Calculated properties

[DFT (r2SCAN)] BaTeI (Immm): average electron effective mass = 0.40 m0
[DFT-PBEsol] BAlPSb (R3m, no. 160): average electron effective mass = 0.31 m0
[DFT-PBEsol] Rb₂AsOF₅ (I4mm, no. 107): average electron effective mass = 0.83 m0
[DFT (r2SCAN)] Li4BrCl3 (Amm2): average electron effective mass = 0.49 m0
[DFT (r2SCAN)] In₃Ga₄PAs₆ (Cm, no. 8): average electron effective mass = 0.04 m0
[DFT (r2SCAN)] NaLiSeO4 (I-4): average electron effective mass = 0.64 m0
[DFT-PBEsol] RbNaAuAs (Ama2): average electron effective mass = 0.33 m0
[DFT (r2SCAN)] RbK₂TeF (P4/mmm, no. 123): average electron effective mass = 0.29 m0
[DFT (LDA)] RbBaCO3F (P-6m2): average electron effective mass = 0.56 m0
[DFT (LDA)] MgZn₃Te₂SSe (Amm2, no. 38): average electron effective mass = 0.11 m0
[DFT (r2SCAN)] MgCd₃SeTeS₂ (Amm2, no. 38): average electron effective mass = 0.15 m0
[r²SCAN+D3(BJ)-ATM] CsAcSeS (P2/m, no. 10) (remark: doubtful): average electron effective mass = 0.52 m0
[HISS] In₂GaN₃ (Pm, no. 6): average electron effective mass = 0.15 m0
[AK13] RbCuSe (I4/mmm): average electron effective mass = 1.52 m0
[r²SCAN+D3(BJ)] Cs₄Sn₄BrCl₁₁ (Pm, no. 6): average electron effective mass = 0.91 m0
[AM05] CsAgSnCl₆ (P312, no. 149): average electron effective mass = 1.16 m0